Computed values

Crystal; Symmetry; System; Theory; Remark; Result
tetragonal BaAg2SnSi; I4mm; -; r²SCAN; -; N(E) within ~0.2 eV of E_F 0.363 states/eV per atom
orthorhombic ScNi2Pt2Au; Imm2; ε_biax = +1.6% in the (001) plane; HSE; -; "N(E) within ~0.2 eV of E_F 0.433 states/eV per atom; energy relative to the unstrained structure 6.614 meV/atom; average of the two in-plane principal stresses (tension taken as positive) 4.343 GPa"
ScAsSb; P4/nmm; -; DFT-LDA; doubtful; N(E) within ~0.2 eV of E_F 0.599 states/eV per atom
Hf2SiGe; Fm-3m; at 12 GPa; PBEsol+SOC; -; "N(E) within ~0.2 eV of E_F 1.039 states/eV per atom; average electron speed at the Fermi level 3.489 10⁵ m/s"